First-principles data

sulfur substituting for Al at the Σ3 (112)[1-10] symmetric tilt grain boundary in L1₂ Al3Sc, with 0.61 solute atoms per square nanometre
functional: PBEsol
remark: not checked against measurements
energy of segregation from the same kind of site in bulk Al3Sc to the most stable site (negative if bound): -1.39 eV